1T'-MoTe2(001) on Ti8C5(0001) by r2SCAN+rVV10 -> separation work 2.19 J m⁻², shortest interatomic distance across the interface 2.71 Å, contact potential difference (CPD) 0.03 eV
Pb(001) on BeAl2O4(101) (olivine structure) by r2SCAN+rVV10 -> equilibrium interfacial distance d0 1.82 Å
ZrSi2(001) on SrMg2Sb2(10-11) by r2SCAN+rVV10 (remark: this method failed a lab check: work of separation) -> separation work 0.90 J m⁻²
monolayer GaSe contacted by TiTe2 by r2SCAN+rVV10 -> work per unit area to rigidly separate the interface 0.270 J m⁻², monolayer–substrate separation 3.419 Å, work function Φ of the contact 5.027 eV, sheet-induced vacuum level shift -0.150 eV
Gd5Si3 on Si(001), with segregated Pt by DFT (r2SCAN) -> interfacial energy per unit area (γ_int) -0.25 J m⁻²
Sr(001)/baddeleyite-type ZrO2(001) interface by r2SCAN+rVV10 -> equilibrium interfacial distance d0 1.58 Å
TaNi2(001) on SrS(100) by r2SCAN+rVV10 (remark: this method failed a lab check: work of separation) -> separation work 1.05 J m⁻²
MoNi on amorphous Al2O3 by r2SCAN with HSE06 band edges (remark: a learned potential made the glass; doubtful) -> p-type barrier height 4.02 eV